DFT results

- second transition state in the aqueous cleavage of the Si-O bond of Si(OSi(OH)3)2F-OSi(OH)3 (a cluster model of SiO2) by HF, 3 further explicit waters, etchant at 1 mol/L, associative path; at this point: H transfer: B3LYP-D4/C-PCM silicon–oxygen separation along the bond to the leaving group 1.890 Å, abs(ν_imag) 514 cm⁻¹